With r²SCAN, we obtain for the Ir-Sn compound Ir5Sn7 (space group P-4n2, no. 118) (wavelength: 633, thickness: 10) a CIELAB b* of 0.0, a C*ab of 1, a total solar absorptance of a smooth, flat surface of 51 %, a visible light transmittance of a film 10 nm thick of 23 %, a width of the hyperbolic energy window of 0.00 eV and a polarization contrast in reflectance at 633 nm of 1 points.